Compound & Symmetry & Theory & Result \\
\hline
MgNb2Rh3 & P4/mmm & r2SCAN & mean Bader charge (Mg) 1.57 e; mean Bader charge (Nb) 1.15 e; mean Bader charge (Rh) -1.29 e \\
RbTlIn2Br8 & I-4 & r²SCAN+rVV10 & electron mass (in the ab plane) 0.83 m_e; electron mass (along c) 1.5 m_e \\